Simulation summary

When Cs2ZnCl3F2 (Amm2) is calculated with optB88-vdW, the volume per atom is 26.1 Å3/atom.